First-principles data

r²SCAN run on Ti2Cu2O (space group P-3m1) finished: ΔHf = -1.0 eV per atom